triclinic SnGeSi2O8 (P1, #1), ε_biax = -0.5% in the (001) plane | DFT (PBE) | electron effective mass 0.66 electron masses